DFT results

At the MACE-MPA-0 (machine-learned potential) level, ZrGeSi2N4O2 in P1, #1 shows a formation energy of -1.40 eV/atom.
According to PBE, AuGa2 in I4/mcm has a formation energy of -0.15 eV/atom.
According to SevenNet-0+D3(BJ) (machine-learned potential), sillimanite (Al2SiO5) has a formation energy of -3.03 eV/atom. When it is measured, the formation enthalpy is -2585.8 kJ/mol, or -3.35 eV/atom (sillimanite, 298.15 K).
According to PBE, Co2Rh in P-6m2, #187 has a formation energy of 0.05 eV/atom.